formula  space group  system  theory  remark  result
LaIrCoSi2  I-4m2  neutral Co vacancy, 25-atom cell  r²SCAN+rVV10  -  density of states within about 0.4 eV of the Fermi level 0.463 states/eV per atom
WAl3  Pmm2  Mo substituting for W, 1 in 8  AM05  -  density of states within about 0.4 eV of the Fermi level 0.351 states/eV per atom
trigonal BaSbAs  #156  Al substitutional on As, 1-in-9 replacement  optB88-vdW  doubtful: the cells may differ in a second way, such as a distortion that only some of them made, so their differences needn't come from the stated change  density of states within about 0.4 eV of the Fermi level 0.423 states/eV per atom
ScTi7In2C4P2  P3m1  middle pair  GGA-PBEsol  -  density of states within about 0.4 eV of the Fermi level 0.506 states/eV per atom
orthorhombic AuAl intermetallic  #63  In substitutional on Al, 1-in-12 replacement  HSE06  doubtful  density of states within about 0.4 eV of the Fermi level 0.219 states/eV per atom
C15 TiCo<sub>2</sub>  -  Re substitutional on Ti, with 12.5% rhenium  r²SCAN  -  density of states within about 0.4 eV of the Fermi level 1.006 states/eV per atom; spin polarisation near the Fermi level -46.16 %; net spin moment of the cell 17.94 μB; largest spin moment on one atom 1.614 μB
trigonal niobium chromium tin germanide (NbCr<sub>6</sub>Sn<sub>3</sub>Ge<sub>3</sub>)  #156  -  TM  -  density of states within about 0.4 eV of the Fermi level 1.015 states/eV per atom
TiPt5P  P4/mmm  Cl substituting for P, 1 in 4  HSE06  -  density of states within about 0.4 eV of the Fermi level 0.328 states/eV per atom
hexagonal ordered W<sub>0.8</sub>Mo<sub>0.2</sub>C  #187  Nb substitutional on W (site 1 of 2), 1-in-16 replacement  r²SCAN  -  density of states within about 0.4 eV of the Fermi level 0.193 states/eV per atom
orthorhombic MnFe<sub>3</sub>PtNi<sub>3</sub> intermetallic  #44  Zn substitutional on Ni (site 2 of 3), with 16.7% zinc  HSE06  doubtful: it relaxed to a cell whose proportions differ from the given one's by over 8%  density of states within about 0.4 eV of the Fermi level 0.297 states/eV per atom; spin polarisation near the Fermi level -27.03 %; net spin moment of the cell 32.09 μB; largest spin moment on one atom 4.077 μB
tetragonal zinc nickel selenide (ZnNi<sub>2</sub>Se<sub>4</sub>)  #141  Al substitutional on Zn, 1-in-4 replacement  r²SCAN+SOC  -  density of states within about 0.4 eV of the Fermi level 0.634 states/eV per atom
monoclinic Pd<sub>3</sub>Pt<sub>5</sub>Si<sub>2</sub>Ge<sub>6</sub>  #6  neutral vacant Pt site (next to 4 Ge, 2 Pd, 2 Pt and 2 Si), cell size N<sub>atoms</sub> = 32  GGA-PBEsol  -  density of states within about 0.4 eV of the Fermi level 0.280 states/eV per atom